| Crystal | Symmetry | Theory | Result |
|---|---|---|---|
| Tl3InZr2O10 | Pmn21 | DFT-r2SCAN | density 8.14 g/cm³; energy above competing phases 81 meV/atom; cohesive energy 5.01 eV/atom |
| Sr16MnCr7W8O48 | I4/m | r2SCAN+U | density 6.89 g/cm³; energy above competing phases 18 meV/atom; states at Fermi level 0.13 per eV per atom |